Calculated properties

WRh(100) surface (space group Pmma, #51), 13.2 Å thin film by DFT (LDA) (remark: doubtful: it includes the strain energy of another functional's geometry) => surface energy 2.94 J/m²